Compound  Space group  System  Theory  Remark  Result
rhombohedral V2Nb3Ta2C7  R3m  -  PBEsol  -  DOS within ~0.4 eV of EF 0.411 states/eV per atom; isotropic shear modulus μ (Hill approximation) 213.9 GPa; polycrystalline Young's modulus (Hill) 525.9 GPa; C11 599.0 GPa; C12 163.4 GPa; C13 211.4 GPa
monoclinic KAuCdS2  P2/c  -  vdW-DF-C09  -  me* 0.39 m_0
UAu2Al2  Cmme  (110) surface, 4.3 Å film  PBEsol  not the ground state  net magnetization 0.63 μB per atom
tetragonal ordered Mg0.4Zn0.6Se (100) surface  I-4m2  8.1 Å thick  HISS  -  calculated band gap Eg 3.59 eV
tetragonal RhCo2Ni (100) surface  I4/mmm  3.6 Å thick  PBEsol+DMFT  -  long-time d-shell moment in the paramagnet (maximum over sites) 1.614 Bohr magnetons; maximum instantaneous local moment of a d shell 1.898 Bohr magnetons; m*/m_band 4.497
monoclinic Mg7In  C2/m  neutral N interstitial (N_i), simulation box of 32 atoms  r2SCAN  -  max. displacement of host atoms 0.169 Å
monoclinic Ca3Ga4Al2 (010) surface  C2/m  8.8 Å thick  PBEsol+D3(BJ)  -  DOS within ~0.2 eV of EF 0.603 states/eV per atom
triclinic AgSe2O5  P-1  neutral O vacancy (V_O) (site 5 of 5), simulation box of 32 atoms  optB88-vdW+U  -  total spin moment per cell 0.001 Bohr magnetons; largest atomic spin magnetic moment 0.001 Bohr magnetons
triclinic LaSeO3F (100) surface  P-1  9.2 Å thick  HSEsol  -  E_vac − E_VBM 7.90 eV
orthorhombic W3Mo2GeSi9  Fmm2  neutral W vacancy (V_W) (next to 10 Si), simulation box of 45 atoms  HSE12s  -  DOS within ~0.4 eV of EF 0.087 states/eV per atom
monoclinic La6Te3SeS2 (010) surface  C2/m  6.4 Å thick  EV93  -  DOS within ~0.2 eV of EF 0.766 states/eV per atom
monoclinic RbKOsO2F4  Cm  -  rSCAN  doubtful: it includes the strain energy of another functional's geometry  ΔHf -2.21 eV per atom